Calculated properties

FeRhSe2 (P-4m2, No. 115), substitutional Te impurity at the Se site (Te_Se), 6.25% Te doping by r2SCAN+D3(BJ) -> electronic density of states near the Fermi level (within about 0.4 eV) 0.798 states/eV per atom, degree of spin polarisation around EF 13.22 %, highest spin moment of any atom 3.155 Bohr magnetons
Sc6Sb5Se (C2/m, No. 12) by SOGGA -> electronic density of states near the Fermi level (within about 0.4 eV) 0.289 states/eV per atom
SrFeO6I (P312, No. 149) by AM05+U (remark: not the ground state) -> highest spin moment of any atom 4.272 Bohr magnetons
Na2LiScCl6 (R3), Cd substituting for Na (site 2 of 2), 1 in 6 by GGA-PBEsol -> energy of substitution 3.24 eV
GaAl4N5(100) surface (I-4, No. 82), 3.5 Å thick by rev-vdW-DF2 (remark: doubtful: it includes the strain energy of another functional's geometry) -> specific surface energy 3.70 J/m2
TiTa2WN4 (P3m1) by HSE06 -> calculated Eg 0.00 eV
AgSbGa2S5, 2D form by GGA-PBEsol (remark: doubtful) -> workfunction 3.99 eV
Hf5Pt3 (I4/mcm), neutral Pt-on-Hf antisite (4-fold site), 32-atom cell by mBEEF -> electronic density of states near the Fermi level (within about 0.4 eV) 0.964 states/eV per atom
BaNiF6(11-20) surface (R-3m, No. 166), 7.3 Å thick by SG4 -> E_vac − E_CBM 6.75 eV
Ta4Nb2C3 (P31m, No. 157) by HSE06 -> electronic density of states near the Fermi level (within about 0.4 eV) 0.209 states/eV per atom
V3PO7 (R3m, No. 160) by GGA-PBEsol -> minimum optical phonon frequency ω_min at the Γ point (imaginary modes negative) -80.72 cm-1
NbRuGe (P-6m2, No. 187), neutral Ru antisite on the Nb site (Ru_Nb), 36-atom cell, μi = μi(pure element) by PET-MAD-S 1.6 (machine-learned potential) -> E_form 1.40 eV
VNi(110) surface (P4/nmm, No. 129), 10.4 Å thick by HSE06 -> electronic density of states near the Fermi level (within about 0.2 eV) 0.587 states/eV per atom
Y2PdGa (P4/mmm, No. 123) by HISS -> calculated Eg 0.00 eV
ZrNi5Zn7 (C2), neutral Zn vacancy (next to 4 Ni, 9 Zn and 1 Zr), 26-atom cell, from the pure elements by SevenNet-l3i5 (machine-learned potential) -> E_form 1.24 eV
Nb3Si2(100) surface (P4/mbm, No. 127), 16.8 Å thick by HSE06 -> workfunction 4.25 eV
Ca3MgNb2N6 (P1, No. 1) by GGA-PBEsol -> cell volume per atom 14.5 Å3/atom
Li2PtAl (F-43m), (110) surface, 8.5 Å film by r²SCAN -> specific surface energy 1.10 J/m2
Mg3Y3Au2Ga (P-62m), neutral Y vacancy, 27-atom cell, from the pure elements by r²SCAN -> E_form 2.81 eV
Ru2CoNi2Al3 (R3m), (11-20) surface, 4.1 Å film by HSE06 -> electronic density of states near the Fermi level (within about 0.2 eV) 0.237 states/eV per atom, degree of spin polarisation around EF 12.06 %, highest spin moment of any atom 2.276 Bohr magnetons
CsSnBi (P63mc), (11-20) surface, 9.2 Å film by HSEsol -> calculated lowest direct bandgap 0.812 eV
Nb2Co3Zn2 (R-3m), (0001) surface, 6.3 Å film by GGA-PBEsol -> electronic density of states near the Fermi level (within about 0.2 eV) 0.468 states/eV per atom, highest spin moment of any atom 0.000 Bohr magnetons
Ti4SnBiN2(11-20) surface (P-6m2, No. 187), 4.8 Å thick by AM05 -> electronic density of states near the Fermi level (within about 0.2 eV) 0.697 states/eV per atom
IrNi3Ge2 (Pmc2_1, No. 26), neutral missing Ge atom (v_Ge) (next to 4 Ir and 5 Ni), 24-atom cell, μi = μi(pure element) by HSE06 (remark: doubtful: it includes the strain energy of another functional's geometry) -> E_form 3.11 eV
FePd2Ni6 (C2/m, No. 12) by PBEsol+DMFT -> largest local d moment surviving at long times in the paramagnet 2.750 Bohr magnetons, max. d-shell μ_inst 2.911 Bohr magnetons
Mg2Cd4SSe5 (Pm, No. 6), substitutional Te impurity at the Se site (Te_Se) (site 1 of 5), 1 out of 10 by GGA-PBEsol -> energy of substitution 0.65 eV
Rb2KAt3 (P-3m1, No. 164), neutral missing At atom (v_At) (next to 3 K and 3 Rb), 24-atom cell, μi = μi(pure element) by GGA-PBEsol -> E_form 3.19 eV
TiAuTl (F-43m, No. 216) by HSE06 -> unit cell dimension a 6.335 angstrom, volumetric mass density 11.74 g/cm3, nearest-neighbor distance averaged over all atoms 2.743 angstrom, average distance d_avg from Tl to the 4 nearest atoms 2.743 angstrom
U3Ga5 (Cmmm), Ge substituting for Ga (site 2 of 3), 10% Ge by rVV10 (remark: doubtful: it relaxed to a cell whose proportions differ from the given one's by over 8%) -> electronic density of states near the Fermi level (within about 0.4 eV) 1.558 states/eV per atom, degree of spin polarisation around EF 35.70 %, net spin magnetic moment per cell 12.6 Bohr magnetons, highest spin moment of any atom 1.949 Bohr magnetons
La4PtSeS2 (P2/m, No. 10), substitutional P impurity at the Se site (P_Se), 1 out of 4 by GGA-PBEsol -> energy of substitution 0.89 eV
RuPdGaAl (F-43m, No. 216), substitutional Zn impurity at the Ga site (Zn_Ga), 1 out of 8 by PET-MAD-S 1.6 (machine-learned potential) -> energy of substitution 0.13 eV
InAlBSb3 (Imm2), (010) surface, 8.3 Å film by HSE06 (remark: doubtful) -> calculated lowest direct bandgap 0.501 eV